[a mean-field microkinetic model on RPBE//rev-vdW-DF2 (worse than guessing on published processes)] thermal MoI₄–SiHCl₃–H₂ ABC ALD cycle for MoSi₂ on the Mo/Si-terminated (110) face of tetragonal MoSi₂, doses: 10 Pa for 2 s then 100 Pa for 10 s then 100 Pa for 10 s, with 5 s purges (remark: this model missed its lab check; growth from the precursor alone may be false; some by-products' volatility is assumed; no growth of MoSi2; that may be false, as this functional puts deposition too far uphill): net Mo growth per cycle (100 °C) = 0.00 atoms/nm², net Si growth per cycle (100 °C) = 0.00 atoms/nm²
[a mean-field microkinetic model on optB88-vdW//rev-vdW-DF2 (worse than guessing on published processes)] thermal ALD growth of Mo on the Mo(321) surface by alternating Mo(η6-C6H5Et)2 and H₂ pulses, doses: 10 Pa for 2 s then 100 Pa for 10 s, with 5 s purges, PhEt: ethylbenzene (remark: this model missed its lab check; every site acts as a step edge in the model; the precursor already loosens a ligand as it lands; the model has no sink for the precursor's carbon, so any that stays limits growth; saturation is unsure, as dense layers rebuild the surface; no growth of Mo, with solid MoC favoured; that may be false, as this functional puts deposition too far uphill): net Mo growth per cycle (200 °C) = 0.00 atoms/nm²